We ran r²SCAN on the (100) surface of imiterite (Ag2HgS2) [P21/c] (11.6 Å film) and found that its surface energy is 0.48 J/m². We ran vdW-DF3-opt2 on the IrPdGe₂ (100) surface [Pmn2₁, #31] (10.9 Å film) (remark: doubtful: it includes the strain energy of another functional's geometry) and found that its surface energy is 1.73 J/m².